Computed values

Calculations on Ru2Ga3 (space group I4/mmm) with MACE-MPA-0 (machine-learned potential) yield a formation energy per atom of -0.3 eV/atom.
With rev-vdW-DF2+U, we obtain for aluminium orthovanadate (space group P2/c) (remark: doubtful) a hole eff. mass (directional harmonic avg.) of 1.062 m₀.
With GGA-PBEsol, we obtain for Mn3Sn2Al (space group Cmmm) (remark: not the ground state) a lowest optical-branch frequency at the BZ center (negative for an imaginary mode) of 109.8 cm^-1.
With r2SCAN meta-GGA, we obtain for TaNbCuAl3 (space group R3m) (uniaxial strain ε = -1% along [1-100]) (remark: without LO-TO splitting) a highest-frequency Γ mode without LO–TO splitting of 557 cm^-1.
Calculations on AgMgSbO4 (space group I-4) with HISS yield a mean atomic volume of 17 Å3/atom.
With PET-OMAD-S (machine-learned potential), we obtain for Ta3MoAs4 (space group C2) a compression modulus of 181 GPa.
With GLLB-SC, we obtain for B2NP (space group P-4m2) an electron effective mass of 0.33 m₀.
With DFT-LDA, we obtain for ordered YIn0.5Al0.5S3 (space group R3) a mean atomic volume of 21 Å3/atom.
With HSE06 hybrid DFT, we obtain for HfTaPd10 (space group C2/m) a mean atomic volume of 15 Å3/atom.
With r2SCAN meta-GGA, we obtain for LiAg2Sc3O6 (space group C2/m) a density ρ of 4.657 g cm⁻³, an avg. NN distance rNN of 2.020 angstrom, a cell parameter a of 5.558 angstrom, a lattice constant b of 9.630 angstrom, a cell parameter along the c axis of 6.320 angstrom and a β (conventional cell) of 107.0 °.
With r2SCAN+rVV10, we obtain for ordered FrRb0.5K1.5H3 (space group Cm) a hole eff. mass (directional harmonic avg.) of 0.795 m₀ and an E_mix (ref. FrK2H3 and FrRb2H3, both P-3m1) of 1.656 meV atom⁻¹.
Calculations on Sr3La2O6 (space group I4/mmm) with GGA-PBEsol (remark: without LO-TO splitting) yield a highest-frequency Γ mode without LO–TO splitting of 589 cm^-1.
Calculations on ReRh2 (space group Immm) with WC yield an electronic density of states near the Fermi level (within about 0.2 eV) of 0.911 states/eV per atom and a Fermi-surface average of vF of 4.454 10⁵ m/s.
With PET-OMAD-S (machine-learned potential), we obtain for CaMgPH (space group P4/nmm) an elastic tensor component C44 of 32.97 GPa, a ν_VRH of 0.233, a polycrystalline longitudinal sound velocity of 5.983 km s⁻¹, a shear sound speed (polycrystalline) of 3.529 km s⁻¹ and an elastic-constant Debye temperature TD of 454.9 K.
Calculations on Nb2Pt (space group I4/mcm) (at 12 GPa) with r2SCAN meta-GGA yield a cell parameter a of 6.281 angstrom, a cell parameter along the c axis of 5.131 angstrom, a density ρ of 12.50 g cm⁻³, an avg. NN distance rNN of 2.653 angstrom, a d_min(Nb–first shell) of 2.697 angstrom and a longest Nb bond length in the first coordination shell of 2.709 angstrom.
With rVV10, we obtain for NbTe2Br2 (space group P-1) (+4.5% (001) biaxial strain) (remark: without LO-TO splitting) a highest-frequency Γ mode without LO–TO splitting of 241 cm^-1.